[r2SCAN] (010) Y2ZnSn surface (P21/m), 4.2-Å-thick slab: surface energy = 1.18 J/m2